LAK on r²SCAN geometries run on amorphous In-Zn-O with In:Zn = 1:5, O atom (bonded to 4 Zn at 1.87 to 2.11 Å), non-defective cell, melt-quench realization 1 (remark: such values missed their lab check; a learned potential made the glass) finished: quadrupole coupling C_Q of ¹⁷O = -2.38 MHz
r²SCAN with semicore states run on amorphous InGaZnO_x (In/Ga/Zn molar ratio 1/1/2), O atom (bonded to 1 In and 2 Zn at 1.91 to 2.09 Å), non-defective cell, melt-quench realization 3 (remark: such values missed their lab check; a learned potential made the glass) finished: quadrupole coupling C_Q of ¹⁷O = 4.50 MHz
LAK on r²SCAN geometries run on amorphous In-Ga-Zn oxide (In:Ga:Zn = 4:1:1), O atom (bonded to 3 In and 1 Ga; 3.08 Å from the defect) at an O vacancy holding one H (charge +1; as H on metal; the missing O was bonded to 2 In, 1 Ga and 1 Zn; nearest metals Ga at 2.0 Å, Zn at 2.2 Å, In at 2.4 Å, In at 2.6 Å and In at 2.8 Å) (remark: such values missed their lab check; a learned potential made the glass) finished: quadrupole coupling C_Q of ¹⁷O = 3.62 MHz
HSE06 on r²SCAN geometries run on amorphous InGaZnO_x (In/Ga/Zn molar ratio 5/1/6), O atom (bonded to 1 In, 1 Ga and 2 Zn; 3.51 Å from the defect) at interstitial H (charge -1; as H on metal; nearest metals Ga at 1.6 Å, Ga at 2.4 Å, Zn at 2.4 Å, Zn at 2.9 Å and In at 3.2 Å) (remark: such values missed their lab check; a learned potential made the glass; usually not the lowest form at this charge) finished: quadrupole coupling C_Q of ¹⁷O = 1.70 MHz